Calculated properties

Task: estimate the MS2 result for Sn₂GeSi₇ in Imm2, No. 44 (remark: doubtful: it includes the strain energy of another functional's geometry).
Answer: E_form 0.12 eV per atom

Task: estimate the DFT-r2SCAN result for MgYPdAg in F4̄3m, No. 216.
Answer: E_form -0.54 eV per atom